Computed values

KLiCu2Cl4 in I222 / HSE06 / theoretical energy band gap: 3.55 eV
Tl2CO3 in C2/m / HSE06 / theoretical energy band gap: 3.60 eV
cesium sodium lanthanum chloride (Cs2NaLaCl6) in C2/m / HSE06 / theoretical energy band gap: 6.55 eV
intermetallic MoCoGa in I4mm / r2SCAN / theoretical energy band gap: 0.00 eV
TlCdAsCl6 in P312 / HSE06 / theoretical energy band gap: 3.64 eV
Ba4BiSbO in Cmcm / HSE06 / theoretical energy band gap: 1.10 eV
sodium lithium zinc fluoride (NaLi3Zn4F12) in Im-3 / HSE06 / theoretical energy band gap: 6.59 eV
intermetallic SrAu4Sn in C2/m / HSE06 / theoretical energy band gap: 0.00 eV
sodium thallium bromide (Na2TlBr5) in Cmcm / HSE06 / theoretical energy band gap: 1.55 eV
intermetallic LaY2Al3 in P4/mmm / r2SCAN / theoretical energy band gap: 0.00 eV
Fr2NaHoCl6 in Fm-3m / HSE06 (remark: 4f levels left out) / theoretical energy band gap: 6.68 eV
potassium neodymium copper sulfide (KNd2CuS4) in Cmcm / HSE06 (remark: 4f levels left out) / theoretical energy band gap: 1.80 eV
magnesium zinc antimonide (Mg2ZnSb2) in P3m1 / HSE06 / theoretical energy band gap: 0.25 eV
potassium silver gold phosphide (K4AgAuP2) in C2/m / HSE06 / theoretical energy band gap: 1.65 eV
Cu2RbH3Se2O10 in C2/m / r2SCAN+U / theoretical energy band gap: 2.16 eV
HoErO2CN2 in P3m1 / HSE06 (remark: 4f levels left out) / theoretical energy band gap: 5.22 eV
Ti5Sb3 in P63/mcm / r2SCAN / theoretical energy band gap: 0.00 eV
intermetallic CaHf2Ir3 in P4/mmm / r2SCAN / theoretical energy band gap: 0.00 eV
intermetallic Ba6AgGa2 in Immm / r2SCAN / theoretical energy band gap: 0.00 eV
copper magnesium chloride (CuMg2Cl6) in C2/m / HSE06 / theoretical energy band gap: 2.17 eV
In2PaNbO8 in Cmmm / HSE06 / theoretical energy band gap: 4.20 eV
K2NaTlAs2 in Ibam / r2SCAN+rVV10 / theoretical energy band gap: 0.70 eV
thallium manganese protactinium oxide (TlMnPaO6) in P312 / HSE06 / theoretical energy band gap: 3.33 eV
strontium bismuth aluminum oxide (Sr2BiAlO6) in P21/c / r2SCAN / theoretical energy band gap: 1.52 eV